Task: estimate the optB88-vdW//r²SCAN+rVV10 result for bis(ethylcyclopentadienyl)ruthenium adsorbed on a full inhibitor layer of butanethiol (bound by BuSH → C4H9S* + ½ H2; 5.3 per nm²), less one molecule per cell, on (2×1)-O/W(110) with 1/2 ML of O at 3-fold sites (slab cell with a surface area of 1.70 nm²) (remark: not checked against measurements; the reference layer relaxed to a lower form).
Answer: E_ads of the molecule (negative = bound) -0.92 eV

Task: estimate the r²SCAN+rVV10 result for dicarbonyl(cyclopentadienyl)cobalt adsorbed on amorphous HfO2 surface bearing 6.7 OH groups per nm² (slab cell with a surface area of 1.19 nm²) (remark: not checked against measurements; one patch of a glass that a learned potential made).
Answer: E_ads of the molecule (negative = bound) -1.01 eV

Task: estimate the rev-vdW-DF2//r²SCAN+rVV10 result for (tert-butylimido)tris(dimethylamido)tantalum adsorbed on a full inhibitor layer of butanethiol (bound by BuSH → C4H9S* + ½ H2; 5.7 per nm²) on clean Ru(0001) (slab cell with a surface area of 1.57 nm²) (remark: not checked against measurements).
Answer: E_ads of the molecule (negative = bound) -0.65 eV

Task: estimate the optB88-vdW//r²SCAN+rVV10 result for dicarbonyl(cyclopentadienyl)cobalt adsorbed on a full inhibitor layer of acetic acid (bound by AcOH + OH* → C2H3O2* + H2O; 0.7 per nm²) on methyl-functionalized amorphous SiO2 (model of SiOCH) with 2.8 Si-CH3/nm² and 1.4 OH/nm² (slab cell with a surface area of 1.45 nm²) (remark: not checked against measurements; one patch of a glass that a learned potential made; the slab may have a lower form).
Answer: E_ads of the molecule (negative = bound) -0.93 eV

Task: estimate the r²SCAN+rVV10 result for (benzene)(1,3-cyclohexadiene)ruthenium adsorbed on β-Si3N4(0001) slab carrying 6.0 OH and 6.0 NH surface groups per nm² (slab cell with a surface area of 1.50 nm²) (remark: not checked against measurements; the slab has a lower form).
Answer: E_ads of the molecule (negative = bound) -0.77 eV

Q: What does optB88-vdW//r²SCAN+rVV10 give for HfCl4 adsorbed on a full inhibitor layer of imidazole (bound by imidazole → C3H3N2* + ½ H2; 6.1 per nm²), less one molecule per cell, on clean Cu(111) (slab cell with a surface area of 1.48 nm²) (remark: not checked against measurements)?
A: The E_ads of the molecule (negative = bound) is -0.93 eV.

Q: What does r²SCAN+rVV10 give for Mo(CO)6 adsorbed on Co(0001) precovered with one monolayer of H in threefold fcc hollows (slab cell with a surface area of 0.84 nm²) (remark: not checked against measurements)?
A: The E_ads of the molecule (negative = bound) is -0.46 eV.

Task: estimate the r²SCAN+rVV10 result for MoCl5 adsorbed on a full inhibitor layer of diethyl sulfide (bound by Et2S → C2H5S* + C2H5*; 2.2 per nm²), less one molecule per cell, on bare TiN(100) slab (slab cell with a surface area of 1.78 nm²) (remark: not checked against measurements; its electronic state is in doubt).
Answer: E_ads of the molecule (negative = bound) -5.46 eV

Task: estimate the HSE06-D3(BJ)//r²SCAN+rVV10 result for bis(acetylacetonato)dioxomolybdenum adsorbed on a full inhibitor layer of acetylacetone (enol) (bound by Hacac + OH* → C5H7O2* + H2O; 3.6 per nm²), less one molecule per cell, on amorphous Al2O3 surface bearing 7.2 OH groups per nm² (slab cell with a surface area of 1.11 nm²) (remark: not checked against measurements; crowded by its periodic images; one patch of a glass that a learned potential made; the slab has a lower form).
Answer: E_ads of the molecule (negative = bound) -1.11 eV

Q: What does optB88-vdW//r²SCAN+rVV10 give for Mo(CO)6 adsorbed on hydroxylated wurtzite ZnO(0001), with 5.6 bridging OH per nm² (1.08 nm² cell) (remark: not checked against measurements; the polar slab has an unscreened field)?
A: The E_ads of the molecule (negative = bound) is -0.57 eV.

Q: What does rev-vdW-DF2//r²SCAN+rVV10 give for tetraisopropoxohafnium adsorbed on bare Pt(111) (1.67 nm² cell) (remark: this method missed its lab check on desorption; its electronic state is in doubt)?
A: The E_ads of the molecule (negative = bound) is -2.28 eV.